Calculated properties

Task: estimate the vdW-DF result for orthorhombic Cu2GeS3 (copper germanium sulfide) (Cmc21, #36).
Answer: conduction-band effective mass 0.14 m₀

Task: estimate the r²SCAN+D3(BJ)-ATM result for monoclinic MgSSe2Zn2 (Cm, #8).
Answer: conduction-band effective mass 0.18 m₀

Q: What does DFT-PBEsol give for Cd2Zn2SSe3 (P3m1)?
A: The conduction-band effective mass is 0.09 m₀.

Task: estimate the AM05 result for rhombohedral Mg3Pb4Se2Te5 (R3m, #160).
Answer: conduction-band effective mass 0.65 m₀